r2SCAN+U run on Cr2MoO6 (P21212, #18) finished: calculated band gap = 1.1 eV
DFT (r2SCAN) run on Sr2NbN3 (Cmc21) finished: calculated band gap = 2.8 eV
hybrid DFT (HSE06) run on CsK2Au3Bi2 (P63/mmc, #194) finished: calculated band gap = 0.9 eV
DFT (r2SCAN) run on TlSnSbSe3 (P63, #173) finished: calculated band gap = 0.8 eV
hybrid DFT (HSE06) run on RbLa2CuS6 (C2/m, #12) finished: calculated band gap = 1.6 eV
DFT (r2SCAN) run on SrEu2Cl6 (I4/mmm, #139) finished: calculated band gap = 1.5 eV
hybrid DFT (HSE06) run on SbBO3 (P21/c, #14) finished: calculated band gap = 4.9 eV
hybrid DFT (HSE06) run on PbSn2F6 (P-1, #2) finished: calculated band gap = 4.1 eV
hybrid DFT (HSE06) run on Li3SF (Pm-3m, #221) finished: calculated band gap = 5.7 eV
hybrid DFT (HSE06) run on Cs2SnO2S (Cmcm, #63) finished: calculated band gap = 3.6 eV
hybrid DFT (HSE06) run on CuBr (Fm-3m) finished: calculated band gap = 2.0 eV; vs measured: CuBr (γ, F-43m): band gap = 2.91 eV (298 K, direct)
hybrid DFT (HSE06) run on MnTe2 (R-3m, #166) finished: calculated band gap = 0.0 eV